Computed values

We ran GGA-PBEsol on the Al<sub>2</sub>Co(0 0 1) surface [I4/mmm] (12.4 Å thick film) and found that its E<sub>surf</sub> is 1.81 J/m².